First-principles data

With PET-OMat-S (machine-learned potential), we obtain for Ti$_2$TaZrSi$_4$ (space group Pmmm) (at 4 GPa) an average volume per atom of 15.4 Å³/atom.
With r2SCAN, we obtain for Nb$_4$S$_5$Se$_3$ (space group P3m1) (+3% biaxial strain in the (0001) plane) (remark: doubtful) a N(E) within ~0.4 eV of E$_F$ of 0.699 states/eV per atom.
With PBEsol, we obtain for Sr2ScNbO6 (space group P4/mmm) a mass per unit volume of 5.167 g/cm^3 and a mean NN distance of 2.126 angstrom.
Calculations on HgZnSTe (space group P3m1) with mBJ yield a m$_e$* of 0.10 m_0.